r²SCAN-L gives a neutral missing silicon atom (site 4 of 6) in Ge₄Si₃ in Cm, #8 (42-atom cell, Ge-rich) (remark: doubtful: it includes the strain energy of another functional's geometry) a defect formation energy of 2.87 eV. r²SCAN predicts that a neutral missing gold atom (next to 9 Au and 1 Cu) in SrAu₁₁Cu in P1̄, #2 (26-atom cell, from the pure elements) has a defect formation energy of 0.71 eV. LDA gives a neutral zirconium antisite on the tin site in a sheet of ZrSn₂Se₆ (36-atom cell, from the pure elements) (remark: doubtful: it includes the strain energy of another functional's geometry) a defect formation energy of -3.26 eV. TM gives a neutral missing platinum atom (next to 1 Al, 2 Ge, 4 Pt and 4 Sc) in Sc₂Pt₄AlGe in Amm2, #38 (24-atom cell, from the pure elements) (remark: doubtful: it includes the strain energy of another functional's geometry) a defect formation energy of 2.45 eV. r²SCAN gives a neutral V vacancy (next to 1 Ti and 7 V) in TiV7 in R-3m (32-atom cell, Ti-rich) a defect formation energy of 1.96 eV. vdW-DF2 predicts that a neutral missing strontium atom in SrCa₂YPt in P4/mmm, #123 (30-atom cell, from the pure elements) (remark: doubtful: it includes the strain energy of another functional's geometry) has a defect formation energy of 0.74 eV. r²SCAN gives a neutral H interstitial in Na4TiO4 in P-1 (36-atom cell, from the pure elements) a defect formation energy of 1.95 eV. MS-PBEl predicts that a neutral missing platinum atom (next to 2 Ge and 10 Pt) in Pt₅Ge in C2/m, #12 (36-atom cell, Pt-rich) (remark: doubtful: it includes the strain energy of another functional's geometry) has a defect formation energy of 0.90 eV. SCAN gives a neutral C vacancy (site 2 of 3) in Ge4Si5C3 in P3m1 (36-atom cell, from the pure elements) (remark: doubtful: it includes the strain energy of another functional's geometry) a defect formation energy of 1.15 eV. HSE06 gives a neutral missing carbon atom (site 4 of 6) in TiSi₂C₃ in Cm, #8 (48-atom cell, from the pure elements) a defect formation energy of 2.96 eV. PET-OMat-S (machine-learned potential) gives a neutral Sn vacancy in Y2SnN in R-3m (28-atom cell, from the pure elements) a defect formation energy of 1.79 eV. LDA predicts that a neutral Zn vacancy (site 1 of 6) in CdZn6Te7 in R3m (42-atom cell, from the pure elements) (remark: doubtful: it includes the strain energy of another functional's geometry) has a defect formation energy of 2.20 eV.